Simulation summary

Crystal; System; Functional; Remark; Result
SnGaOx glass (Sn:Ga = 71:29); -; r2SCAN+rVV10; a learned potential made the glass; density 6.23 g/cm³
HfSiNO glass (atomic ratio Hf:Si:N:O = 18.2:18.2:18.2:45.5); Si(O) defect, averaged over sites; HSE06 hybrid DFT; "this method missed its lab check in oxides; a learned potential made the glass"; "vertical level above valence band (charge 0 to +1) 1.35 eV; vertical level below conduction band (charge 0 to +1) 2.98 eV; vertical level above valence band (charge -1 to 0) 2.03 eV; vertical level below conduction band (charge -1 to 0) 2.37 eV; vertical level above valence band (charge -2 to -1) 2.38 eV; vertical level below conduction band (charge -2 to -1) 2.01 eV"
amorphous Sb45Ag5Se50; -; r2SCAN+rVV10; a learned potential made the glass; "harmonic heat capacity (100 K) 0.196 J/(g K); harmonic heat capacity (150 K) 0.222 J/(g K); harmonic heat capacity (200 K) 0.234 J/(g K); harmonic heat capacity (250 K) 0.239 J/(g K); harmonic heat capacity (300 K) 0.242 J/(g K); harmonic heat capacity (400 K) 0.246 J/(g K)"
amorphous Zr80Hf20 oxide; -; r2SCAN+rVV10; a learned potential made the glass; "electronic dielectric constant 4.60; static dielectric constant 23.8"
SnWGeOx glass (Sn:W:Ge = 77:14:9); -; r2SCAN meta-GGA; a learned potential made the glass; static dielectric constant 13.791
HfScOx glass (Hf:Sc = 82:18); -; r2SCAN+rVV10; a learned potential made the glass; "harmonic heat capacity (100 K) 0.123 J/(g K); harmonic heat capacity (150 K) 0.185 J/(g K); harmonic heat capacity (200 K) 0.234 J/(g K); harmonic heat capacity (250 K) 0.270 J/(g K); harmonic heat capacity (300 K) 0.297 J/(g K); harmonic heat capacity (400 K) 0.331 J/(g K)"
Ge–Sb–Te–Se glass (17 at.% Ge, 30 at.% Sb, 34 at.% Te and 19 at.% Se); -; r2SCAN+rVV10; a learned potential made the glass; "electronic dielectric constant 17.7; static dielectric constant 45.1"
Si-Al-O-N glass (cation ratio Si:Al = 75:25, N/(N+O) = 0.71); -; r2SCAN+rVV10; a learned potential made the glass; "density 2.933 g/cm³; Young's modulus 200.836 GPa; mean coordination of the cations 4.052; mean bond length 1.756 Å; formation energy -1.618 eV/atom"